DFT results

With transition-state theory on rev-vdW-DF2//r2SCAN+rVV10 (no better than guessing on published processes), we obtain for the initial uptake of MoCl5 after the inhibitor (dimethylamino)trimethylsilane (100 Pa; a full layer wherever it stays) on clean Mo(110) vs. amorphous TiO2 with 4.1 OH/nm² (precursor at 10 Pa) (remark: this method missed its lab check on sticking probabilities; first steps on ideal surfaces, not a film's selectivity; one patch of a glass that a learned potential made; this approach missed its lab check on selectivity; uptake on Mo(110) may be too high; uptake on TiO2 may be too high) a base-10 logarithm of the uptake rate on Mo(110) relative to TiO2 at 550 °C of 8.5.